Q: What does optB88-vdW give for tetragonal Sn4Pb (I4/m, #87) (remark: doubtful)?
A: The electronic DOS in a window of about ±0.2 eV centered on the Fermi energy is 0.534 states/eV per atom.

Task: estimate the TM result for tetragonal MoSiSb (I4mm, #107).
Answer: electronic DOS in a window of about ±0.2 eV centered on the Fermi energy 0.486 states/eV per atom and Fermi-surface average of v_F 6.241 10⁵ m/s

Q: What does r2SCAN give for hexagonal PdAg (P-6m2, #187)?
A: The electronic DOS in a window of about ±0.2 eV centered on the Fermi energy is 0.450 states/eV per atom, the Fermi-surface average of v_F is 6.894 10⁵ m/s, the intraband plasma frequency ω_p (isotropic average) is 6.437 eV, the ab-plane unscreened plasma frequency is 6.602 eV, the ω_p ∥ c is 6.094 eV and the bulk resistivity × MFP, directional mean is 9.337 10⁻¹⁶ Ω m².

Q: What does r2SCAN give for cubic MnIn (Pm-3m, #221) (remark: not the ground state)?
A: The electronic DOS in a window of about ±0.2 eV centered on the Fermi energy is 0.527 states/eV per atom, the Fermi-surface average of v_F is 4.938 10⁵ m/s, the DOS spin polarization near E_F is -49.61 % and the largest single-site spin moment (m_max) is 3.838 Bohr magnetons.